Computed values

crystal	space group	case	method	result
monoclinic Co$_3$Ag$_2$Cu$_2$	Cm	external pressure of 15 GPa	r²SCAN	net magnetization 0.77 μ_B/atom
InAlTe2	R-3m	-	PET-OMAD-S (machine-learned potential)	V/N 26.9 A^3/atom
NbMnPtAl	F-43m	-	MACE-MPA-0 (machine-learned potential)	E$_f$ -0.44 eV per atom
orthorhombic In$_5$AlP$_3$Sb$_3$	Amm2	-	AM05	near-Fermi-level density of states (DOS, window half-width ≈ 0.4 eV) 0.361 states/eV per atom
monoclinic UHf$_2$O$_6$	C2/m	-	HSE06	net magnetization 0.22 μ_B/atom
rhombohedral CaRuNi$_3$O$_8$	R-3m	-	PBEsol	near-Fermi-level density of states (DOS, window half-width ≈ 0.4 eV) 0.694 states/eV per atom; near-E$_F$ spin polarization -2.28 %; highest spin magnetic moment among all atomic sites 0.922 μB
trigonal TiVCSi	P-3m1	uniaxial strain ∥ [0001]: -2.4%	AM05	V/N 11.6 A^3/atom
rhombohedral Li$_4$NCl	R-3m	(10-10) in-plane biaxial strain of +1.5%	optB88-vdW	strain energy per atom 1.591 meV per atom; mean in-plane stress σ$_∥$ (positive = tensile) 1.319 GPa